Simulation summary

compound, space group, system, method, remark, result
arsenopyrite-type RhSb2, -, -, DFT-PBEsol, -, formation energy per atom -0.48 eV atom⁻¹
CdZn3STe3, Pm, "I substituting for Te (site 3 of 6), 1 in 12", AM05, doubtful: it includes the strain energy of another functional's geometry, substitutional energy 1.01 eV
PdAu4Ag4, I4/mmm, -, vdW-DF-cx, -, electronic density of states near the Fermi level (within about 0.2 eV) 0.256 states/eV per atom
PtTeSe4, -, "neutral missing Se atom (VSe) (next to 2 Pt and 1 Te) in a sheet, simulation box of 36 atoms", DFT-HSE06, -, electron affinity 4.84 eV
monoclinic La6CuSe5, "C2/m, #12", "neutral missing Se atom (VSe) (site 3 of 3), simulation box of 36 atoms", DFT-HSE06, -, electronic density of states near the Fermi level (within about 0.4 eV) 0.536 states/eV per atom
tetragonal ScFeGe, "P4/nmm, #129", "Co-for-Fe substitution (CoFe), 1/8 substitution", DFT-r2SCAN, doubtful, substitutional energy 0.05 eV
hexagonal Nb2ZnAl3, "P63/mmc, #194", "(10-10) slab, film thickness 8.9 Å", DFT-PBEsol, -, computed Eg 0.00 eV
FeWO4Cl, P4/nmm, "sheet, 1 layer", PBEsol+U, not the ground state, net magnetic moment μ 0.71 μB/atom